reaction MoCp(CO)2* → MoCp(CO)* + CO* on Mo(111) by r2SCAN+rVV10//rev-vdW-DF2 (remark: this method puts whole depositions too far uphill) → reaction energy (each species adsorbed separately) -0.07 eV
amorphous InGaZnO4 generated with a cooling rate of 3 K/ps, O atom (bonded to 2 In and 1 Zn; 3.28 Å from the defect) at an O vacancy holding one H (charge -1; as H on metal; the missing O was bonded to 1 In, 1 Ga and 2 Zn; nearest metals Ga at 1.7 Å, Zn at 1.9 Å, In at 2.4 Å, Zn at 2.5 Å and Ga at 3.5 Å) by LAK on r2SCAN geometries (remark: such values missed their lab check; a learned potential made the glass; it may ionize in a larger cell; metals trap two of the electrons, and in HSE06 such forms are almost never as stable as charge +1) → quadrupole coupling C_Q of ¹⁷O 5.17 MHz
second transition state in the aqueous cleavage of the Hf-O bond of HfF3-OSi(OH)3 (a cluster model of a silicate of Hf) by F⁻, 3 further explicit waters, etchant at 1 mol/L, a path on which the metal first binds the new group; at this point: 2 H transfers by ωB97M-V/SMD//B3LYP-D4 → Hf-O Wiberg bond order (bond to the leaving group) 0.42, intrinsic atomic orbital charge on the central Hf 1.85 e, intrinsic atomic orbital charge on the leaving O -0.95 e
parallel-stacked WS2-on-MoS2 heterobilayer in the AbA BcB configuration, sites lettered from the bottom, anions in capitals, strained to a common lattice, in an applied vertical field D/ε0, positive upward, atoms held fixed by HSE06 on r2SCAN+rVV10 geometries (remark: not checked against measurements) → calculated band gap at -2 V/nm 1.735 eV, calculated band gap at 0 V/nm 1.592 eV, calculated band gap at 2 V/nm 1.419 eV
aqueous [Ta(C2H3O2)2(OH)3], distorted pentagonal bipyramidal, singlet, ligand bound by 4 carboxyl O; ligand, in any protonation state: acetate by ωB97M-V/SMD//B3LYP-D4 with no outer waters → intrinsic atomic orbital charge on Ta 2.00 e, mean intrinsic atomic orbital charge per acetate ligand -0.44 e, mean intrinsic atomic orbital charge per hydroxide ligand -0.37 e, intrinsic atomic orbital charge on the most positive H 0.419 e
amorphous multicomponent oxide with In, Ga and Zn cations in a mole ratio of 3:1:1, O atom (bonded to 3 In and 1 Zn; 3.19 Å from the defect) at an O vacancy (charge +2; the missing O was bonded to 2 In, 1 Ga and 1 Zn; nearest metals Zn at 2.1 Å, In at 2.5 Å, In at 2.5 Å, Ga at 2.7 Å and In at 3.5 Å) by LAK on r2SCAN geometries (remark: such values missed their lab check; a learned potential made the glass; includes a lasting rearrangement of the glass) → quadrupole coupling C_Q of ¹⁷O -2.23 MHz
bare Pt(111), one impact of a neutral 6.8 eV Xe atom, incident at 45° from the normal, on a line that passes 1.72 Å from Pt at the top and 1.99 Å from Pt at the top, slab at 0 K, at the moment of the greatest force on the projectile by DFT-r2SCAN (remark: not checked against measurements; one trajectory, not a mean) → potential energy (relative to the slab at rest and the projectile far away) 2.13 eV
WCl6(g) = W(s) + 3 Cl2(g) by optB88-vdW//rev-vdW-DF2 (remark: this method missed its lab check, putting depositions too far uphill) → electronic reaction energy 6.70 eV, reaction free energy with each gas at 1 bar (200 °C) 5.27 eV, reaction free energy with each gas at 1 bar (300 °C) 4.99 eV, reaction free energy with each gas at 1 bar (400 °C) 4.71 eV
h-BN-like GaN with 12.5% Ge and 4.17% compensating vacancies on the cation sublattice, constrained to be planar, stress-free, one quasi-random Ga40Ge6N48 cell by r2SCAN+rVV10 (remark: not checked against measurements) → lattice constant a 3.286 Å, lattice constant c 4.707 Å
the gas-phase reaction InCl2(StBu) → InCl2 + StBu by PBE0-D3(BJ) → In-S distance to the leaving ligand in the reactant 2.347 Å, total Wiberg-Mayer bond order to the leaving ligand 1.08, relaxed force constant of the bond that breaks 202 N/m, Bader charge on the leaving ligand in the reactant -0.31 e, electronic dissociation energy to unrelaxed fragments 287 kJ/mol
the gas-phase ion-pair formation e⁻ + PH2(SiMe3) → PH(SiMe3)⁺ (rearranged) + H⁻ + e⁻ by CCSD(T)//ωB97X-D3(BJ) (remark: not checked against measurements) → thermochemical threshold energy at 0 K 10.00 eV
interstitial F at the coincidence interface of Pnma NiSi(010) with two sheets of graphene, one solute atom per 1.13 nm², matched at 4:21 surface cells, rotated by 12.6°, graphene strained by 2.4% and 1% by rev-vdW-DF2 (remark: not checked against measurements; an idealized interface, with no sites tried inside the graphene) → segregation energy from an interstitial site in bulk NiSi (negative if bound) (most stable site) -4.56 eV
8-formula-unit BaTiO3 perovskite supercell with 1 Sn substituted for Ti, stress-free, space group R3m by DFT-PBEsol (remark: not checked against measurements) → lowest zone-center optical phonon (40-atom cell, no LO-TO splitting) 96 cm-1, highest zone-center optical phonon (40-atom cell, no LO-TO splitting) 768 cm-1
a single Ru adatom on Co(0001) with Zr in a quarter of its top layer by transition-state theory on RPBE (remark: not checked against measurements; the added element's arrangement is assumed; the prefactor is assumed, and may be tenfold off) → rate per path of exchange with a surface atom (25 °C) 3.6e-07 s⁻¹, rate per path of exchange with a surface atom (100 °C) 0.0026 s⁻¹, rate per path of exchange with a surface atom (250 °C) 65 s⁻¹, rate per path of exchange with a surface atom (400 °C) 18000 s⁻¹
Be + C system (two neutral atoms in free space), lowest electronic state found, relative to the separate atoms by scalar-relativistic Hartree-Fock (remark: not checked against measurements) → interaction energy (1.2 Å apart) 1.406 eV, interaction energy (1.3 Å apart) -0.509 eV, interaction energy (1.4 Å apart) -1.597 eV
LuRu2Si2 (I4/mmm), r2SCAN structure by r2SCAN + Boltzmann transport with a constant mean free path (remark: this method missed its lab check) → apparent carrier density from the size of the mean Hall coefficient at 295 K 3.98 ×10²² cm⁻³, Hall mobility at 295 K per nm of mean free path 1.20 cm²/(V s)
H-terminated Si(001)-(2×1) except at the reaction site, reaction SnH3* → SnH* + H2(g) (elimination from an adsorbed fragment; the group's H leaves with one of its own H atoms) at the two atoms of one dimer (Si-SnH3 and Si-H), 2.36 nm² cell by r2SCAN+rVV10 (remark: not checked against measurements; the surface rearranged as it relaxed) → reaction energy (to the separated products) 0.65 eV, reaction energy (to the adsorbed products, before desorption) 0.58 eV, desorption energy of the gaseous product 0.07 eV
an intermediate of the gas-phase silylation Pt(CH3)2(cod) + SiH4 → Pt(SiH3)(CH3)(cod) + CH4, singlet, whose only reacting bonds are the old Pt-C and the new Pt-Si; cod: 1,5-cyclooctadiene by ωB97M-V//ωB97X-D3(BJ) (remark: not checked against measurements) → enthalpy at 298 K relative to the separated reactants 5.4 kJ/mol
H⁺ fragment ion production via e⁻ + AlHCl → AlCl + H⁺ + 2e⁻ in the gas phase by B2GP-PLYP-D3(BJ)//ωB97X-D3(BJ) (remark: not checked against measurements) → thermochemical threshold energy at 0 K 15.05 eV
the gas-phase dissociation Mo(C4H6)(CO)2⁺ → Mo(CO)2⁺ + 1,3-C4H6, ligand: butadiene by ωB97M-V//ωB97X-D3(BJ) (remark: not checked against measurements; far from the other functionals; a ground state's spin is unsure) → dissociation energy at 0 K 2.67 eV
amorphous multicomponent oxide with In, Ga and Zn cations in a mole ratio of 1:1:4, Zn atom (bonded to 3 O; to 4 O without the defect; 3.81 Å from the defect) at an O vacancy holding one H (charge +1; as H on metal; the missing O was bonded to 1 In and 2 Zn; nearest metals Zn at 1.8 Å, In at 2.0 Å, Zn at 3.0 Å, Zn at 3.1 Å and Ga at 3.1 Å) by LAK on r2SCAN geometries (remark: such values missed their lab check; a learned potential made the glass) → quadrupole coupling C_Q of ⁶⁷Zn 54.6 MHz
interstitial C at the Σ11 (113)[1-10] symmetric tilt grain boundary in fluorite NiSi2, one solute atom per 0.72 nm² by DFT-PBEsol (remark: not checked against measurements) → segregation energy from an interstitial site in bulk NiSi2 (negative if bound) (most stable site) -2.04 eV
Si(001) 2×1 surface with the first layer replaced by Ge, without co-adsorbates, reaction SiH3* → SiH2* + H* (decomposition of an adsorbed fragment; the group's H moves to a surface Ge atom that is three or more bonds from its site, and its Si atom bonds to a surface Ge atom that is two bonds from its site) at the two atoms of one dimer (Ge-SiH3 and Ge-H), 2.36 nm² cell by HSE06-D3(BJ)//r2SCAN+rVV10 (remark: r2SCAN+rVV10 missed its lab check on barriers; a state with two lone dangling bonds may have a lower, spin-polarized form) → activation barrier 1.48 eV, reverse barrier 1.30 eV
wurtzite ZnO with Mg on 66.7% of the cation sites, (0001) film at -3% biaxial strain, one quasi-random Mg32Zn16O48 cell, single domain by DFT-r2SCAN (remark: the same calculation in r2SCAN+rVV10 missed its lab check) → piezoelectric constant d33,f of a clamped film (along its normal) 4.60 pm/V